formula & case & method & remark & nuclear quadrupole coupling constant C_Q of ⁶⁷Zn [MHz] \\
\hline
low-density a-InGaZnO4 (ρ = 5.24 g/cm³) & Zn atom (bonded to 3 O and 1 H; to 4 O without the defect; 1.98 Å from the defect) at an O vacancy holding one H (charge +1; as H on metal; the missing O was bonded to 2 Ga and 1 Zn; nearest metals Ga at 1.8 Å, Zn at 2.0 Å, Ga at 2.7 Å, Zn at 3.1 Å and Zn at 3.6 Å) & LAK on r2SCAN geometries & such values missed their lab check; a learned potential made the glass & 36.8 \\